Simulation summary

formula	system	theory	remark	result
Ru(0001) slab with an ordered (2×2) overlayer of O adatoms in threefold hcp positions (¼ monolayer)	C atom (bonded to O and 3 C) of intact adsorbed tBuOH, coverage 0.99 per nm²	r²SCAN ΔSCF on r²SCAN+rVV10 geometries	not checked against measurements; the hole is probably overscreened in this small cell	core-level C 1s binding-energy shift (relative to C bonded to O and 3 C in gaseous tBuOH, after adding the adsorbate-free surface's work function) -0.37 eV; final-state (screening) part of the C 1s shift (relative to C bonded to O and 3 C in gaseous tBuOH, after adding the adsorbate-free surface's work function) -1.86 eV
hydroxylated monoclinic HfO<sub>2</sub> (-111) facet with 2.3 terminal OH and 2.3 μ-OH groups per nm²	C atom (in C9H17HfN2O3; bonded to H, 2 C and Hf; one of 5 alike) of the adsorbed product of the step O-Hf(C5H5)(NMe2)2* + O3 → O-Hf(C5H5)(NMe2)(NMeCH2-OOOH)* (earlier: HfCp(NMe2)3 binds at O-H and loses NMe2 as HNMe2), coverage 0.76 per nm²	PBEsol ΔSCF on r²SCAN+rVV10 geometries	not checked against measurements; the product may have lower forms	core-level C 1s binding-energy shift (relative to C bonded to H, 2 C and Hf in gaseous HfCp(NMe2)3) -0.23 eV
α-cristobalite SiO2(101) with 4.9 F per nm²	C atom (bonded to 3 H and N; one of 2 alike) of intact adsorbed HNMe2, coverage 0.61 per nm²	HSE06 ΔSCF on r²SCAN+rVV10 geometries	not checked against measurements	core-level C 1s binding-energy shift (relative to C bonded to 3 H and N in gaseous HNMe2) 0.97 eV
TiN(111) covered by 2/3 ML O + 1/3 ML OH, both on the N sites that continue the bulk lattice	C atom (in C5H14AlO; bonded to H, O and 2 C) of reacted AlMe2(OiPr) (turned into C5H14AlO (with H from the slab, on O)), coverage 1.08 per nm²	PBEsol ΔSCF on r²SCAN+rVV10 geometries	not checked against measurements; an idealized termination; other products may be lower; the hole is probably overscreened in this small cell	core-level C 1s binding-energy shift (relative to C bonded to H, O and 2 C in gaseous AlMe2(OiPr), after adding the adsorbate-free surface's work function) -0.53 eV
clean β-Si<sub>3</sub>N<sub>4</sub>(0001) surface	C atom (bonded to H, N and C, and to N of the surface; one of 2 alike) of intact adsorbed pyridine, coverage 0.67 per nm²	HSE06 ΔSCF on r²SCAN+rVV10 geometries	not checked against measurements; the surface is metastable, as it has a lower form	core-level C 1s binding-energy shift (relative to C bonded to H, N and C in gaseous pyridine) 0.37 eV
adsorbate-free W(110)	C atom (bonded to O and Mo; one of 3 alike) of intact adsorbed Mo(CO)6, coverage 0.88 per nm²	r²SCAN ΔSCF on r²SCAN+rVV10 geometries	not checked against measurements; at best metastable, as a reacted form is lower	core-level C 1s binding-energy shift (relative to C bonded to O and Mo in gaseous hexacarbonylmolybdenum, after adding the adsorbate-free surface's work function) -2.44 eV; initial-state part of the C 1s shift (relative to C bonded to O and Mo in gaseous hexacarbonylmolybdenum, after adding the adsorbate-free surface's work function) 0.29 eV; final-state (screening) part of the C 1s shift (relative to C bonded to O and Mo in gaseous hexacarbonylmolybdenum, after adding the adsorbate-free surface's work function) -2.73 eV
(0001)-oriented α-Al<sub>2</sub>O<sub>3</sub> with its surface hydroxylated to 15.3 bridging OH per nm²	C atom (in C13H17HfO; bonded to 3 C) of the adsorbed product of the step O-H* + Hf(MeCp)2Me(OMe) → O-Hf(MeCp)2(OMe)* + CH4, coverage 0.73 per nm²	PBEsol ΔSCF on r²SCAN+rVV10 geometries	not checked against measurements; the product may have lower forms	core-level C 1s binding-energy shift (relative to C bonded to 3 C and Hf in gaseous Hf(MeCp)2Me(OMe)) -2.69 eV
Si0.5Ge0.5(100)-(2×1), with one H on each dimer atom	C atom (in C2H5O; bonded to 2 H, O and C) of reacted MeCHO (turned into C2H5O (with H from the slab, on Si)), coverage 0.82 per nm²	PBEsol ΔSCF on r²SCAN+rVV10 geometries	not checked against measurements; one random arrangement of the alloy; other products may be lower	core-level C 1s binding-energy shift (relative to C bonded to H, O and C in gaseous MeCHO) -3.22 eV